Calculated properties

formula	functional	remark	substitution energy (Ti taken from solid Ti, Ru returned to solid Ru) [eV]
Ti-doped Ru(10-10) (one substitutional dopant, site 4.6 Å below the surface)	rev-vdW-DF2	this method missed its lab check on pure metals	-1.10